Calculated properties

## MFM capacitor of tetragonal (P4mm) BaTiO3 (001) with its TiN(001) top and bottom electrodes shorted, 16 cation planes thick, ending in TiO2 below and BaO above, rock-salt TiN strained to fit the film, abrupt single-domain model, at the top electrode
RPBE on r2SCAN+rVV10 geometries results
remark: the same calculation in r2SCAN+rVV10 missed its lab check; the electrode is strained by up to 6.1%; carriers spilled into the film in r2SCAN+rVV10, so barriers and fields reflect a pinned band edge, not the interface; rough, as the potential in the film isn't linear; includes any change in the interface's bonding
change in the electron barrier on polarization switching (pointing away from the electrode minus toward it): -0.29 eV

## elemental rhodium (Fm-3m), unsupported (100) film with a thickness of 0.76 nm, made, 4 atomic layers, with 6.9 H atoms/nm² adsorbed in an ordered layer on the top face
RPBE on rescaled r2SCAN geometries results
remark: not checked against measurements
adsorption energy per H atom (against ½ H2, negative if bound, without zero-point energy): -0.41 eV

## [CrCl3(H2O)3] dissolved in water, octahedral, quartet
ωB97M-V/SMD//B3LYP-D4 with no outer waters results
lowest Wiberg bond order from Cr to Cl: 0.52
highest Wiberg bond order from Cr to Cl: 0.61
lowest Wiberg bond order from Cr to water: 0.26
highest Wiberg bond order from Cr to water: 0.32

## aluminum (110) surface, bare before adsorption, with 13.3 × 10¹⁴ Cl atoms/cm² adsorbed, removal of one surface atom as AlCl2(g), 0.90 nm² cell
RPBE//r2SCAN+rVV10 results
remark: not checked against measurements; a rebuilt layer, which a real surface needn't reach; an upper bound
removal energy (at the easiest site found, with any ligands taken from the surface): 2.08 eV

## α-cristobalite SiO2(101) with 4.9 single silanols per nm², band of the skeletal bend at C bonded to three C and N (mixed with the C-C stretch of CH3 bonded to C; rock of CH3 bonded to C; the highest in wavenumber of 3 such; 5 modes per cell) at the reacting site after the step O-H* + Mo(NtBu)2(NMe2)2 → O-Mo(NtBu)2(NMe2)* + HNMe2, 1.6 nm² cell
PBEsol results
remark: such values missed their lab check in r2SCAN+rVV10; the product may have lower forms
harmonic wavenumber (intensity-weighted mean): 1186 cm-1

## interstitial H in a stack of amorphous Al2O3 between Mo(110) electrodes, 2.7 Å inside the electrode from interface 1, 8.9×10¹³ per cm²
PBEsol results
remark: one site in one model
Bader charge of the H atom: -0.49 e

## clean Mo(110), surface Mo atom (bonded to 10 Mo, and to Si of the adsorbate; level with the adsorbate-free surface's top heavy atom) beside reacted SiH2Cl2 (split into SiH2 (on Mo) and 2 × Cl (on Mo)), coverage 0.89 per nm²
r2SCAN+rVV10 results
remark: other products may be lower
shortest bond length Mo-Mo: 2.61 Å
longest bond length Mo-Mo: 3.27 Å
bond length Mo-Si (to the adsorbate): 2.47 Å

## mono-H-terminated Si(100)-(2×1) (one H bonded to each dimer atom), etch step (*Si)2SiF2 → the surface without it + SiF2(g) (SiF2 leaving; once the site has reacted with 1 HF), 1.18 nm² cell
rev-vdW-DF2//r2SCAN+rVV10 results
remark: r2SCAN+rVV10 missed its lab check on desorption
reaction energy (to the separated products): 2.97 eV

## 4H-carborundum (P63mc), H-on-C substitution (H(C)), 4H polytype, quasi-cubic (k) C site, charge +1, H relaxed off the site
PBEsol (partly with r2SCAN force constants) + T-matrix results
remark: not checked against measurements; the defect's scattering is probably a little low; a weak resonance can come from the cell's size; from a small supercell, whose images affect the defect strongly; rough, as an atom is too loosely held to be harmonic
resonant phonon-scattering frequency: 3.5 THz

## polar orthorhombic (Pca21) HfO2, (001) film at -2% biaxial strain, uniform polarization reversal with oxygen crossing the cation planes, through Pbcm
PBEsol results
remark: not checked against measurements
switching barrier: 168.0 meV per formula unit
spontaneous polarization (half the charge switched along c): 66.7 μC/cm²

## clean Ru(0001), reaction SiMe2(NMe2)2 → SiMe2(NMe2)* + NMe2* (SiMe2(NMe2)2 = bis(dimethylamino)dimethylsilane), 1.01 nm² cell
rev-vdW-DF2//r2SCAN+rVV10 results
remark: r2SCAN+rVV10 missed its lab check on barriers
activation barrier (from the adsorbed state): 0.62 eV
transition-state energy (relative to the separated reactants): -1.00 eV

## solid-to-gas transition 2 InBr3 → In2Br6, layered structure, space group C2/m, 2 formula units per primitive cell
rev-vdW-DF2 results
remark: this method missed its lab check on differences between like compounds; the volume may be wrong, to judge by measurements
change in zero-point energy on sublimation: -2.7 kJ/mol

## the gas-phase dissociative electron attachment e⁻ + Zr(vinyl)(OMe)3 → Zr(vinyl)(OMe)2⁻ (rearranged) + OCH3
ωB97M-V//ωB97X-D3(BJ) results
remark: not checked against measurements; a ground state's spin is unsure
thermochemical threshold energy at 0 K: 4.72 eV

## precursor complex of the gas-phase NH3 + Si(O)(OSiH3)2 reaction yielding Si(OH)(NH2)(OSiH3)2, singlet; second reactant: a molecular model of a silanone, which is an Si=O; surface modeled: silica
ωB97M-V//ωB97X-D3(BJ) results
remark: not checked against measurements
enthalpy at 298 K relative to the separated reactants: -135.1 kJ/mol

## amorphous In-Ga-Zn oxide (In:Ga:Zn = 5:1:3), Zn atom (bonded to 4 O; 3.69 Å from the defect) at an O vacancy holding one H (charge +1; as H on metal; the missing O was bonded to 2 In and 2 Zn; nearest metals Zn at 1.7 Å, In at 2.5 Å, In at 2.7 Å, Zn at 2.8 Å and Ga at 3.1 Å)
HSE06 on r2SCAN geometries results
remark: such values missed their lab check; a learned potential made the glass; includes a lasting rearrangement of the glass
quadrupole coupling C_Q of ⁶⁷Zn: -27.7 MHz

## bare Au(111), ordered monolayer of the thiol C10H5F17S (R-SH → RS* + ½ H2, R = 1H,1H,2H,2H-perfluorodecyl), 3.43 molecules per nm², 1 per cell
rev-vdW-DF2 results
remark: this kind of calculation missed its lab check; without the metal adatoms that real thiolates bind; without the herringbone reconstruction
monolayer thickness (from the uncoated surface's top atom to the molecules', not counting H): 13.7 Å